Compound; Case; Method; Cu-Cl distance (new bond in the first product) [Å]; Cu-Cl Mayer bond order (new bond in the first product); Hirshfeld charge on the Cu in the first product [e]; B-O distance (new bond in the second product) [Å]; B-O Mayer bond order (new bond in the second product); Hirshfeld charge on the B in the second product [e]
gas-phase ligand exchange Cu(dmap)2 + BCl3 → Cu(dmap)Cl + BCl2OCH(CH2N(CH3)2)(CH3); dmap: 1-dimethylamino-2-propoxide; ωB97X-D3(BJ); 2.14; 0.95; 0.57; 1.41; 1.96; 0.13